formula  space group  case  method  remark  net spin moment of the cell [μB]  largest spin moment on one atom [μB]
KLuO2  P63/mmc  neutral H interstitial, 32-atom cell  LDA  doubtful  0.000  0.000
NaSr2RuO6  P21/c, monoclinic  neutral antisite Na on the Sr sublattice, 40-site supercell  r²SCAN  -  3  0.513